Relaxed structures from a DFT study of these cases, among others:
- the reaction OH(surface) + HCl(g) → Cl(surface) + H2O(g) on GaN(10-10), with one OH on each top Ga and one H on each top N, after replacing 1.0 OH per nm² by Cl
- the reaction OH(surface) + 1/2 Cl2(g) → Cl(surface) + 1/2 O2(g) + 1/2 H2(g) on GaN(10-10), with one OH on each top Ga and one H on each top N, after replacing 1.0 OH per nm² by Cl
- the reaction OH(surface) + HCl(g) → Cl(surface) + H2O(g) on GaN(10-10), with one OH on each top Ga and one H on each top N, after replacing 2.0 OH per nm² by Cl
- the reaction OH(surface) + 1/2 Cl2(g) → Cl(surface) + 1/2 O2(g) + 1/2 H2(g) on GaN(10-10), with one OH on each top Ga and one H on each top N, after replacing 2.0 OH per nm² by Cl
- the reaction OH(surface) + HCl(g) → Cl(surface) + H2O(g) on GaN(10-10), with one OH on each top Ga and one H on each top N, after replacing 4.1 OH per nm² by Cl
- the reaction OH(surface) + 1/2 Cl2(g) → Cl(surface) + 1/2 O2(g) + 1/2 H2(g) on GaN(10-10), with one OH on each top Ga and one H on each top N, after replacing 4.1 OH per nm² by Cl
- the removal of one surface atom as GaCl3(g) on GaN(10-10), with one OH on each top Ga and one H on each top N, after replacing 4.1 OH per nm² by Cl
- the reaction OH(surface) + HCl(g) → Cl(surface) + H2O(g) on GaN(10-10), with one OH on each top Ga and one H on each top N, after replacing 6.1 OH per nm² by Cl

They can include metastable forms and reference structures, such as a clean host or a free molecule. Learned potentials proposed many of the starting structures, and made any amorphous part.

The surface at one coverage (ClGa48H23N48O11), relaxed in r2SCAN+rVV10 with the first 66 atoms held:
131
Lattice="10.8451 0 0 -4.9375 9.0948 0 0 0 33" pbc="T T F"
H 3.904 1.335 2
H 6.695 2.85 2.001
H -1.358 4.366 2.001
H 1.434 5.881 2.001
H 4.227 7.397 2
H -3.826 8.913 2
O 1.875 0.175 2.474
O 4.667 1.692 2.474
O 7.458 3.207 2.474
O -0.595 4.723 2.474
O 2.197 6.238 2.474
O 4.99 7.754 2.474
H 8.355 1.286 3.27
H 0.302 2.801 3.27
H 3.094 4.317 3.27
H 5.886 5.833 3.27
H -2.167 7.349 3.27
H 0.626 8.865 3.27
Ga 1.416 0.73 4.147
Ga 4.208 2.245 4.147
Ga 7 3.761 4.147
Ga -1.053 5.277 4.147
Ga 1.739 6.793 4.147
Ga 4.531 8.308 4.147
N 8.535 0.926 4.213
N 0.482 2.442 4.213
N 3.275 3.957 4.213
N 6.067 5.473 4.213
N -1.986 6.989 4.213
N 0.806 8.505 4.213
Ga 6.812 0.773 5.089
N 3.098 0.956 5.089
Ga -1.241 2.288 5.089
N 5.89 2.471 5.09
Ga 1.551 3.804 5.089
N -2.163 3.987 5.09
Ga 4.343 5.32 5.089
N 0.629 5.503 5.089
Ga -3.71 6.836 5.089
N 3.421 7.019 5.089
Ga -0.918 8.352 5.089
N -4.632 8.535 5.089
Ga 0.002 0.001 6.917
N 7.124 0.199 6.915
Ga 2.794 1.516 6.917
N -0.929 1.715 6.915
Ga 5.586 3.032 6.918
N 1.863 3.231 6.915
Ga -2.467 4.548 6.918
N 4.656 4.747 6.915
Ga 0.325 6.064 6.917
N -3.397 6.262 6.915
Ga 3.117 7.58 6.917
N -0.605 7.778 6.915
Ga 5.424 0.001 7.837
N 1.702 0.199 7.839
Ga 8.216 1.518 7.838
N 4.494 1.715 7.839
Ga 0.163 3.033 7.837
N 7.285 3.231 7.84
Ga 2.955 4.549 7.837
N -0.767 4.746 7.839
Ga 5.747 6.064 7.838
N 2.025 6.262 7.839
Ga -2.306 7.58 7.837
N 4.817 7.778 7.839
Ga 1.398 0.759 9.671
N 8.522 0.957 9.667
Ga 4.189 2.275 9.672
N 0.466 2.471 9.665
Ga 6.982 3.793 9.674
N 3.26 3.988 9.669
Ga -1.072 5.307 9.672
N 6.052 5.507 9.677
Ga 1.72 6.822 9.67
N -2.004 7.019 9.672
Ga 4.515 8.337 9.672
N 0.793 8.537 9.664
Ga 6.821 0.76 10.584
N 3.097 0.957 10.591
Ga -1.233 2.276 10.588
N 5.889 2.475 10.597
Ga 1.557 3.788 10.586
N -2.165 3.991 10.599
Ga 4.349 5.303 10.593
N 0.63 5.503 10.59
Ga -3.698 6.821 10.605
N 3.421 7.017 10.591
Ga -0.907 8.34 10.585
N -4.629 8.533 10.595
Ga 0.003 0.022 12.418
N 7.127 0.2 12.406
Ga 2.784 1.527 12.42
N -0.924 1.714 12.41
Ga 5.58 3.043 12.426
N 1.859 3.224 12.406
Ga -2.467 4.561 12.43
N 4.652 4.742 12.432
Ga 0.316 6.081 12.416
Ga 3.102 7.596 12.412
N -0.597 7.782 12.401
N -3.398 6.26 12.452
N 1.723 0.163 13.301
Ga 8.241 1.475 13.349
N 4.511 1.683 13.296
N 7.31 3.193 13.297
N -0.744 4.717 13.296
Ga 5.745 6.054 13.347
N 2.044 6.233 13.293
N 4.828 7.759 13.283
Ga 0.507 9.064 13.349
Ga 0.178 3.001 13.363
Ga 2.951 4.509 13.363
Ga -2.266 7.552 13.39
H 1.513 0.519 14.24
H 4.303 2.016 14.243
H -0.941 5.086 14.235
H 1.838 6.586 14.234
H 4.629 8.099 14.23
H 7.143 3.496 14.26
O 8.44 0.786 15.02
O 0.37 2.285 15.021
O 3.031 3.748 15.017
O -1.833 6.91 15.023
O 0.767 8.386 15.018
Cl 5.912 5.438 15.446
H -1.073 7.386 15.389
H 9.152 1.226 15.504
H 1.092 2.723 15.493
H 1.483 8.842 15.481
H 3.631 4.208 15.616

The surface at one coverage (Cl2Ga48H22N48O10), relaxed in r2SCAN+rVV10 with the first 66 atoms held:
130
Lattice="10.8451 0 0 -4.9375 9.0948 0 0 0 33" pbc="T T F"
H 3.904 1.335 2
H 6.695 2.85 2.001
H -1.358 4.366 2.001
H 1.434 5.881 2.001
H 4.227 7.397 2
H -3.826 8.913 2
O 1.875 0.175 2.474
O 4.667 1.692 2.474
O 7.458 3.207 2.474
O -0.595 4.723 2.474
O 2.197 6.238 2.474
O 4.99 7.754 2.474
H 8.355 1.286 3.27
H 0.302 2.801 3.27
H 3.094 4.317 3.27
H 5.886 5.833 3.27
H -2.167 7.349 3.27
H 0.626 8.865 3.27
Ga 1.416 0.73 4.147
Ga 4.208 2.245 4.147
Ga 7 3.761 4.147
Ga -1.053 5.277 4.147
Ga 1.739 6.793 4.147
Ga 4.531 8.308 4.147
N 8.535 0.926 4.213
N 0.482 2.442 4.213
N 3.275 3.957 4.213
N 6.067 5.473 4.213
N -1.986 6.989 4.213
N 0.806 8.505 4.213
Ga 6.812 0.773 5.089
N 3.098 0.956 5.089
Ga -1.241 2.288 5.089
N 5.89 2.471 5.09
Ga 1.551 3.804 5.089
N -2.163 3.987 5.09
Ga 4.343 5.32 5.089
N 0.629 5.503 5.089
Ga -3.71 6.836 5.089
N 3.421 7.019 5.089
Ga -0.918 8.352 5.089
N -4.632 8.535 5.089
Ga 0.002 0.001 6.917
N 7.124 0.199 6.915
Ga 2.794 1.516 6.917
N -0.929 1.715 6.915
Ga 5.586 3.032 6.918
N 1.863 3.231 6.915
Ga -2.467 4.548 6.918
N 4.656 4.747 6.915
Ga 0.325 6.064 6.917
N -3.397 6.262 6.915
Ga 3.117 7.58 6.917
N -0.605 7.778 6.915
Ga 5.424 0.001 7.837
N 1.702 0.199 7.839
Ga 8.216 1.518 7.838
N 4.494 1.715 7.839
Ga 0.163 3.033 7.837
N 7.285 3.231 7.84
Ga 2.955 4.549 7.837
N -0.767 4.746 7.839
Ga 5.747 6.064 7.838
N 2.025 6.262 7.839
Ga -2.306 7.58 7.837
N 4.817 7.778 7.839
Ga 1.397 0.758 9.672
N 8.522 0.956 9.662
Ga 4.188 2.276 9.673
N 0.467 2.471 9.666
Ga 6.982 3.793 9.674
N 3.259 3.989 9.676
Ga -1.072 5.306 9.671
N 6.051 5.506 9.68
Ga 1.72 6.821 9.67
N -2.002 7.019 9.668
Ga 4.516 8.337 9.672
N 0.793 8.536 9.661
Ga 6.82 0.762 10.578
N 3.096 0.96 10.597
Ga -1.235 2.274 10.584
N 5.887 2.478 10.599
Ga 1.555 3.785 10.592
N -2.164 3.991 10.597
Ga 4.352 5.303 10.6
N 0.63 5.5 10.59
Ga -3.694 6.823 10.602
N 3.423 7.015 10.589
Ga -0.908 8.341 10.581
N -4.629 8.533 10.594
Ga 0.001 0.018 12.419
N 7.13 0.2 12.394
Ga 2.786 1.52 12.429
N -0.928 1.71 12.399
Ga 5.585 3.041 12.431
N 1.856 3.22 12.428
Ga -2.469 4.562 12.428
Ga 0.307 6.082 12.412
N -3.39 6.264 12.44
Ga 3.108 7.601 12.408
N -0.597 7.784 12.392
N 4.651 4.742 12.454
N 1.721 0.159 13.306
Ga 8.239 1.473 13.347
N 4.517 1.677 13.296
N 7.311 3.192 13.293
N -0.745 4.718 13.298
N 2.036 6.242 13.281
N 4.828 7.756 13.284
Ga 0.516 9.056 13.337
Ga 0.157 2.994 13.369
Ga 2.941 4.532 13.35
Ga 5.763 6.058 13.368
Ga -2.262 7.547 13.394
H 1.508 0.501 14.25
H -0.944 5.095 14.234
H 1.84 6.588 14.227
H 4.625 8.097 14.231
H 4.348 1.972 14.261
H 7.147 3.502 14.256
O 8.41 0.772 15.013
O 0.202 2.204 15.009
O -1.766 6.93 15.017
O 0.787 8.393 15.008
H -0.993 7.414 15.349
Cl 3.026 3.867 15.44
Cl 6.131 5.51 15.433
H 9.144 1.2 15.478
H 1.517 8.844 15.456
H 0.781 2.657 15.632

The surface at one coverage (Cl4Ga48H20N48O8), relaxed in r2SCAN+rVV10 with the first 66 atoms held:
128
Lattice="10.8451 0 0 -4.9375 9.0948 0 0 0 33" pbc="T T F"
H 3.904 1.335 2
H 6.695 2.85 2.001
H -1.358 4.366 2.001
H 1.434 5.881 2.001
H 4.227 7.397 2
H -3.826 8.913 2
O 1.875 0.175 2.474
O 4.667 1.692 2.474
O 7.458 3.207 2.474
O -0.595 4.723 2.474
O 2.197 6.238 2.474
O 4.99 7.754 2.474
H 8.355 1.286 3.27
H 0.302 2.801 3.27
H 3.094 4.317 3.27
H 5.886 5.833 3.27
H -2.167 7.349 3.27
H 0.626 8.865 3.27
Ga 1.416 0.73 4.147
Ga 4.208 2.245 4.147
Ga 7 3.761 4.147
Ga -1.053 5.277 4.147
Ga 1.739 6.793 4.147
Ga 4.531 8.308 4.147
N 8.535 0.926 4.213
N 0.482 2.442 4.213
N 3.275 3.957 4.213
N 6.067 5.473 4.213
N -1.986 6.989 4.213
N 0.806 8.505 4.213
Ga 6.812 0.773 5.089
N 3.098 0.956 5.089
Ga -1.241 2.288 5.089
N 5.89 2.471 5.09
Ga 1.551 3.804 5.089
N -2.163 3.987 5.09
Ga 4.343 5.32 5.089
N 0.629 5.503 5.089
Ga -3.71 6.836 5.089
N 3.421 7.019 5.089
Ga -0.918 8.352 5.089
N -4.632 8.535 5.089
Ga 0.002 0.001 6.917
N 7.124 0.199 6.915
Ga 2.794 1.516 6.917
N -0.929 1.715 6.915
Ga 5.586 3.032 6.918
N 1.863 3.231 6.915
Ga -2.467 4.548 6.918
N 4.656 4.747 6.915
Ga 0.325 6.064 6.917
N -3.397 6.262 6.915
Ga 3.117 7.58 6.917
N -0.605 7.778 6.915
Ga 5.424 0.001 7.837
N 1.702 0.199 7.839
Ga 8.216 1.518 7.838
N 4.494 1.715 7.839
Ga 0.163 3.033 7.837
N 7.285 3.231 7.84
Ga 2.955 4.549 7.837
N -0.767 4.746 7.839
Ga 5.747 6.064 7.838
N 2.025 6.262 7.839
Ga -2.306 7.58 7.837
N 4.817 7.778 7.839
Ga 1.398 0.757 9.671
N 8.521 0.958 9.672
Ga 4.19 2.273 9.671
N 0.466 2.47 9.661
Ga 6.984 3.791 9.675
N 3.263 3.989 9.66
Ga -1.072 5.307 9.673
N 6.053 5.504 9.671
Ga 1.719 6.824 9.673
N -2.004 7.019 9.676
Ga 4.513 8.339 9.672
N 0.791 8.537 9.676
Ga 6.824 0.759 10.595
N 3.101 0.95 10.586
Ga -1.227 2.278 10.592
N 5.891 2.471 10.593
Ga 1.557 3.794 10.573
N -2.163 3.991 10.6
Ga 4.348 5.306 10.581
N 0.626 5.509 10.596
Ga 7.142 6.819 10.597
N 3.419 7.022 10.597
Ga -0.909 8.334 10.598
N -4.631 8.533 10.593
Ga -0.002 0.022 12.418
N 7.127 0.2 12.436
Ga 2.778 1.536 12.407
N -0.922 1.716 12.415
Ga 5.576 3.045 12.417
N 1.869 3.232 12.373
Ga -2.462 4.557 12.433
N 4.657 4.743 12.407
Ga 0.32 6.064 12.433
N 7.443 6.253 12.441
Ga 3.107 7.592 12.425
N -0.607 7.768 12.44
N 1.718 0.174 13.285
N 4.503 1.688 13.283
N 7.298 3.201 13.288
Ga 2.964 4.499 13.338
N -0.738 4.694 13.304
Ga 5.742 6.039 13.345
N 2.051 6.222 13.294
N 4.835 7.752 13.285
Ga 8.243 1.5 13.361
Ga 0.209 2.98 13.384
Ga -2.304 7.568 13.377
Ga 0.494 9.081 13.368
H 1.518 0.557 14.221
H 4.297 2.024 14.23
H 4.677 8.066 14.248
H 7.135 3.492 14.256
H -0.913 5.011 14.263
H 1.879 6.533 14.255
O 0.697 2.333 14.99
O 3.093 3.746 14.986
H 1.485 2.813 15.302
Cl 8.719 1.043 15.416
Cl 5.78 5.378 15.434
Cl -2.078 6.898 15.422
Cl 0.844 8.506 15.423
H 3.702 4.213 15.571

The surface at one coverage (Cl6Ga48H18N48O6), relaxed in r2SCAN+rVV10 with the first 66 atoms held:
126
Lattice="10.8451 0 0 -4.9375 9.0948 0 0 0 33" pbc="T T F"
H 3.904 1.335 2
H 6.695 2.85 2.001
H -1.358 4.366 2.001
H 1.434 5.881 2.001
H 4.227 7.397 2
H -3.826 8.913 2
O 1.875 0.175 2.474
O 4.667 1.692 2.474
O 7.458 3.207 2.474
O -0.595 4.723 2.474
O 2.197 6.238 2.474
O 4.99 7.754 2.474
H 8.355 1.286 3.27
H 0.302 2.801 3.27
H 3.094 4.317 3.27
H 5.886 5.833 3.27
H -2.167 7.349 3.27
H 0.626 8.865 3.27
Ga 1.416 0.73 4.147
Ga 4.208 2.245 4.147
Ga 7 3.761 4.147
Ga -1.053 5.277 4.147
Ga 1.739 6.793 4.147
Ga 4.531 8.308 4.147
N 8.535 0.926 4.213
N 0.482 2.442 4.213
N 3.275 3.957 4.213
N 6.067 5.473 4.213
N -1.986 6.989 4.213
N 0.806 8.505 4.213
Ga 6.812 0.773 5.089
N 3.098 0.956 5.089
Ga -1.241 2.288 5.089
N 5.89 2.471 5.09
Ga 1.551 3.804 5.089
N -2.163 3.987 5.09
Ga 4.343 5.32 5.089
N 0.629 5.503 5.089
Ga -3.71 6.836 5.089
N 3.421 7.019 5.089
Ga -0.918 8.352 5.089
N -4.632 8.535 5.089
Ga 0.002 0.001 6.917
N 7.124 0.199 6.915
Ga 2.794 1.516 6.917
N -0.929 1.715 6.915
Ga 5.586 3.032 6.918
N 1.863 3.231 6.915
Ga -2.467 4.548 6.918
N 4.656 4.747 6.915
Ga 0.325 6.064 6.917
N -3.397 6.262 6.915
Ga 3.117 7.58 6.917
N -0.605 7.778 6.915
Ga 5.424 0.001 7.837
N 1.702 0.199 7.839
Ga 8.216 1.518 7.838
N 4.494 1.715 7.839
Ga 0.163 3.033 7.837
N 7.285 3.231 7.84
Ga 2.955 4.549 7.837
N -0.767 4.746 7.839
Ga 5.747 6.064 7.838
N 2.025 6.262 7.839
Ga -2.306 7.58 7.837
N 4.817 7.778 7.839
Ga 1.398 0.759 9.672
N 8.521 0.956 9.67
Ga 4.19 2.274 9.673
N 0.468 2.472 9.67
Ga 6.982 3.79 9.674
N 3.26 3.988 9.67
Ga -1.071 5.306 9.673
N 6.052 5.504 9.67
Ga 1.721 6.822 9.672
N -2.001 7.019 9.67
Ga 4.513 8.338 9.673
N 0.791 8.535 9.67
Ga 6.82 0.758 10.59
N 3.098 0.956 10.594
Ga -1.232 2.274 10.59
N 5.89 2.472 10.594
Ga 1.56 3.79 10.59
N -2.163 3.988 10.594
Ga 4.352 5.306 10.59
N 0.629 5.504 10.594
Ga -3.701 6.822 10.59
N 3.421 7.019 10.594
Ga -0.909 8.338 10.59
N -4.631 8.535 10.594
Ga -0.004 0.012 12.423
N 7.127 0.195 12.42
Ga 2.788 1.528 12.423
N -0.926 1.71 12.42
Ga 5.58 3.044 12.423
N 1.866 3.226 12.42
Ga -2.473 4.56 12.423
N 4.658 4.742 12.42
Ga 0.319 6.076 12.423
N -3.395 6.258 12.42
Ga 3.111 7.591 12.423
N -0.603 7.774 12.42
N 1.721 0.164 13.286
N 4.512 1.68 13.284
N 7.305 3.196 13.286
N -0.748 4.712 13.284
N 2.044 6.228 13.285
N 4.836 7.743 13.284
Ga 8.231 1.489 13.364
Ga 0.178 3.006 13.363
Ga 2.97 4.521 13.364
Ga 5.762 6.037 13.363
Ga -2.29 7.552 13.364
Ga 0.501 9.069 13.363
H 1.552 0.474 14.248
H 4.344 1.99 14.248
H 7.136 3.506 14.249
H -0.916 5.022 14.247
H 1.876 6.537 14.249
H 4.668 8.054 14.247
Cl 8.554 0.895 15.409
Cl 0.497 2.419 15.411
Cl 3.289 3.929 15.41
Cl 6.082 5.45 15.411
Cl -1.969 6.959 15.409
Cl 0.818 8.484 15.411
